a Ge dangling bond (backed by three Ge) with added OH near the interface of GeO2 on Ge(001), 0.8 Å into the Ge from interface 1 by DFT-r2SCAN (remark: one site in one model; this method missed its lab check) => O–H separation at charge state 0 0.981 angstrom, oxygen–hydrogen harmonic stretching wavenumber, charge state 0 3341 1/cm, anharmonically corrected O-H stretching frequency, q = 0 3013 1/cm, harmonic O–D stretching frequency, charge state 0 2432 1/cm, anharmonic O-deuterium stretching vibrational frequency in the 0 charge state 2261 1/cm
near-interface C_O plus H in an a-HfO2/a-InGaZnO4 stack, 6.7 Å into the amorphous InGaZnO4 from interface 1 by DFT-r2SCAN (remark: one site in one model; the passivant doesn't stay bonded at the defect; this method missed its lab check) => O–H separation at charge state +7 0.993 angstrom, oxygen–hydrogen harmonic stretching wavenumber, charge state +7 3169 1/cm, anharmonically corrected O-H stretching frequency, q = +7 2841 1/cm, harmonic O–D stretching frequency, charge state +7 2307 1/cm, anharmonic O-deuterium stretching vibrational frequency in the +7 charge state 2135 1/cm
NH-decorated O vacancy near the interface of HfO2 on an Si(001) substrate, 0.3 Å into the amorphous HfO2 from interface 1, the upper (001) face of Si against HfO2 by DFT-r2SCAN (remark: one site in one model; the passivant doesn't stay bonded at the defect; its depth differs with its charge; this method missed its lab check) => O–H separation at charge state +2 0.967 angstrom, oxygen–hydrogen harmonic stretching wavenumber, charge state +2 3678 1/cm, anharmonically corrected O-H stretching frequency, q = +2 3470 1/cm, harmonic O–D stretching frequency, charge state +2 2678 1/cm, anharmonic O-deuterium stretching vibrational frequency in the +2 charge state 2568 1/cm